Computed values

- GaAs, complex formed by As-site Si and an As vacancy defect, charge +1, spin 1/2, about Cs symmetry, nucleus: As with 4 Ga at 2.45 to 2.48 Å, 2.45 Å from the atom with the most spin: DD-PBE0 on HSE06 geometries (remark: this charge is never the stable one) ⁷⁵As NQCC 25.6 MHz, Voronoi spin population of the atom 0.038 electrons